DFT results

Q: What does PBEsol give for HfTaC2 in R-3m?
A: The density of states within about 0.4 eV of the Fermi level is 0.264 states/eV per atom.

Task: estimate the optB86b-vdW result for YHfCoNi in Pmc21.
Answer: density of states within about 0.2 eV of the Fermi level 0.779 states/eV per atom

Task: estimate the LDA result for monoclinic BrCl₅Ni₃ in Cm, no. 8.
Answer: formation energy -0.8 eV/atom

Q: What does PBE+D3 give for KRbAu2 in Fm-3m?
A: The volume is 30 Å³/atom.

Q: What does PET-OMat-S+D3(BJ) (machine-learned potential) give for the point defect Co_Pt in half-Heusler GePtTi in F4̄3m, no. 216 (1 in 8)?
A: The substitution energy is 0.6 eV.

Q: What does r2SCAN give for the point defect W_S (q = 0) in hexagonal SSeW in P6̄m2, no. 187 (24-atom cell)?
A: The net spin moment of the cell is 2 μB and the largest spin moment on one atom is 1.476 μB.

Q: What does r2SCAN give for the (111) surface of diamond-cubic Ge in Fd-3m (16.6 Å film, hydrogen-capped)?
A: The ionization energy is 4.5 eV.

Q: What does LDA give for a (110)-oriented surface of orthorhombic chromium tetraboride in Immm, no. 71 (9.7 Å film)?
A: The density of states within about 0.2 eV of the Fermi level is 0.328 states/eV per atom.

Q: What does PBE+D3 give for a (112̄0)-oriented surface of trigonal magnesium cadmium sulfide MgCdS₂ in P3m1, no. 156 (6.1 Å film) (remark: doubtful: it includes the strain energy of another functional's geometry)?
A: The surface energy is 0.6 J/m2.

Q: What does PBE0@PBE give for a (010)-oriented surface of orthorhombic beryllium zinc oxide Be₃ZnO₄ in Amm2, no. 38 (6.8 Å film)?
A: The ionization energy is 6.1 eV.

Task: estimate the PBE result for trigonal AgPd₂AuSn₂ intermetallic in P3̄m1, no. 164.
Answer: density of states within about 0.4 eV of the Fermi level 0.294 states/eV per atom

Task: estimate the PBE result for a (100)-oriented surface of monoclinic hafnium zirconate in C2/m, no. 12 (5.9 Å film) (remark: doubtful: the cells may differ in a second way, such as a distortion that only some of them made, so their differences needn't come from the stated change).
Answer: ionization energy 6.7 eV

Q: What does PBEsol give for the point defect V_Na (q = 0) (site 2 of 2) in beta-disodium disulfide in P6₃/mmc, no. 194 (under +1% of biaxial strain in the (0001) plane, 32-atom cell, Na-rich)?
A: The formation energy is 2.3 eV.

Task: estimate the PBE result for a (101̄1)-oriented surface of rhombohedral MgAl₄ intermetallic in R3̄m, no. 166 (5.0 Å film).
Answer: work function 4.0 eV

Task: estimate the PBE+D3(BJ) result for an atomically thin sheet of orthorhombic titanium(III) oxybromide in Pmmn, no. 59 (2 layers) (remark: doubtful).
Answer: cleavage energy 0.4 J/m2

Q: What does r²SCAN+D3(BJ) give for an atomically thin sheet of monoclinic aluminium monoselenide in C2/m, no. 12 (4 layers)?
A: The electron affinity is 3.5 eV.

Q: What does WC give for W2Ta in P-3m1?
A: The density of states within about 0.2 eV of the Fermi level is 0.448 states/eV per atom and the mean Fermi velocity is 7.149 10⁵ m/s.

Q: What does PET-OMAD-S (machine-learned potential) give for a (110)-oriented surface of cubic Ta₃Ti intermetallic in Fm3̄m, no. 225 (9.3 Å film)?
A: The surface energy is 2.3 J/m2.

Q: What does PBE give for CoPt2Ni in Pmmm?
A: The net magnetic moment is 0.8 μB/atom.

Task: estimate the PBE result for rhombohedral indium aluminum zinc oxide InAlZnO₄ in R3m, no. 160.
Answer: volume 12 Å³/atom

Q: What does RPBE give for a (010)-oriented surface of orthorhombic titanium niobium oxide TiNbO₄ in Cmmm, no. 65 (13.5 Å film) (remark: doubtful: it includes the strain energy of another functional's geometry)?
A: The surface energy is 0.3 J/m2.

Q: What does LDA give for the point defect Ni_Cu in tetragonal CuAl₄ intermetallic in I4/mmm, no. 139 (1 in 5) (remark: doubtful: it includes the strain energy of another functional's geometry)?
A: The substitution energy is -0.9 eV.

Task: estimate the HSE06@PBE result for the (110) surface of orthorhombic tridymite (SiO2) in C2221 (4.3 Å film).
Answer: electron affinity 2.3 eV
Experimentally, SiO2 (phase not stated) has an electron affinity of 0.9 eV.

Q: What does r2SCAN give for a neutral W vacancy (site 1 of 2) in W4MoN5 in P-6m2 (40-atom cell, from the pure elements) (remark: doubtful: it includes the strain energy of another functional's geometry)?
A: The formation energy is -2.7 eV.